Simulation summary

| crystal | symmetry | theory | result |
|---|---|---|---|
| rhombohedral Ca3CdFe12Ti16O48 | R3 | r²SCAN+U | density 4.84 g cm⁻³; ΔE vs. competing phases 36 meV atom⁻¹ |
| tetragonal In2S3 | - | r²SCAN, without spin-orbit coupling, over all directions | effective mass of electrons 0.20 m_0 |
| tetragonal AuBi2 | I4/mmm | r²SCAN+rVV10 | volume per atom 26 Å^3/atom |
| tetragonal Ba3Rh4Ge16 | I4/mmm | r²SCAN+rVV10 | total magnetic moment per atom 0.0 μB per atom |
| tetragonal Ba3VO5 | I4/mcm | r²SCAN+U | Debye-averaged speed of sound 2.74 km s⁻¹; longitudinal sound velocity along the fastest direction 5.04 km s⁻¹; minimum sound velocity over all directions 1.91 km s⁻¹; characteristic acoustic impedance of the polycrystalline material 26.7 MRayl; κ_min (Cahill, 300 K) 0.73 W m⁻¹ K⁻¹ |
| monoclinic GePN3 | P2_1 | HSE | calculated minimum direct band gap 5.52 eV; calculated SOC-corrected band gap 5.47 eV; density 4.04 g cm⁻³; ΔE vs. competing phases 29 meV atom⁻¹ |
| delafossite CuGaO2 | - | r²SCAN+rVV10 | ΔE_f -1.5 eV per atom |
| tetragonal Mn2Rh | I4/mmm | r²SCAN | bulk modulus 133 GPa |